Simulation summary

formula & system & functional & remark & electric quadrupole coupling constant C_Q of the O-17 nucleus [MHz] & η$_Q$ \\
\hline
In$_2$O$_3$ (amorphous) & O atom (bonded to 4 In; 2.90 Å from the defect) at an O vacancy (charge +2; the missing O was bonded to 3 In; nearest metals In at 2.3 Å, In at 2.3 Å, In at 2.6 Å, In at 3.0 Å and In at 3.5 Å) & r2SCAN meta-GGA & such values missed their lab check; a learned potential made the glass; includes a lasting rearrangement of the glass & -2.78 & 0.69 \\